Computed values

formula & symmetry & case & method & calculated min. direct gap [eV] \\
\hline
Y$_{2}$GeSiO$_{7}$ & Cm & +1% biaxial strain in the (010) plane, other dimensions held & PBE & 4.301 \\